Calculated properties

[transition-state theory on r²SCAN+rVV10] amorphous SiO2 of low density, reaction Si-O + NH3 → Si-NH2 + H-O of one molecule with one Si-O bond, at one 1.61 Å bond picked as typical, with the attacked Si bonded to 4 O, and the leaving O to 2 Si at an angle of 146° to the bond (remark: not checked against measurements; the glass is a bond-switching model; may be several orders of magnitude too high; rough, as the saddle's unstable mode wasn't resolved; no tunnelling or back reaction): log10 of the rate per bond in s⁻¹ (in equilibrium with the gas at 1 bar, 25 °C) = -24.8
[transition-state theory on r²SCAN+rVV10] vitreous Nb2O5, reaction Nb-O + NH3 → Nb-NH2 + H-O of one molecule with one Nb-O bond, at a typical Nb–O–Nb linkage of 110°, breaking bond 2.05 Å, target Nb bonded to 7 O, leaving O to 2 Nb (remark: not checked against measurements; a learned potential made the glass; other bonds change too; the search is unsure in glasses with a metal; the attacked bond doesn't fully break; no tunnelling or back reaction): log10 of the rate per bond in s⁻¹ (in equilibrium with the gas at 1 bar, 400 °C) = -5.7, log10 of the rate per bond in s⁻¹ (in equilibrium with the gas at 1 bar, 900 °C) = -1.3
[transition-state theory on r²SCAN+rVV10] vitreous Hf2Si2O5N2, reaction Si-O + NH3 → Si-NH2 + H-O of one molecule with one Si-O bond, for one 1.59 Å bond taken as typical, with O (linking 1 Si and 1 Hf at 129°) displaced from the attacked Si (4-fold coordinated by O) (remark: not checked against measurements; a learned potential made the glass; other bonds change too; the search is unsure in glasses with a metal; the highest of 2 saddles; a higher saddle may lie on the way; no tunnelling or back reaction): log10 of the rate per bond in s⁻¹ (in equilibrium with the gas at 1 bar, 400 °C) = -18.7, log10 of the rate per bond in s⁻¹ (in equilibrium with the gas at 1 bar, 900 °C) = -8.8
[transition-state theory on r²SCAN+rVV10] vitreous ZnSnO3, reaction Sn-O + NH3 → Sn-NH2 + H-O of one molecule with one Sn-O bond, one representative site: d(Sn–O) = 2.06 Å, attacked Sn neighbors 6 O, leaving O neighbors 2 Zn + 2 Sn, ∠Sn–O–X = 91°, 98°, 104° from this bond (remark: not checked against measurements; a learned potential made the glass; other bonds change too; the search is unsure in glasses with a metal; rough, as the saddle's unstable mode wasn't resolved; the attacked bond doesn't fully break; includes a lasting rearrangement of the glass; no tunnelling or back reaction): log10 of the rate per bond in s⁻¹ (in equilibrium with the gas at 1 bar, 400 °C) = -11.6, log10 of the rate per bond in s⁻¹ (in equilibrium with the gas at 1 bar, 900 °C) = -4.8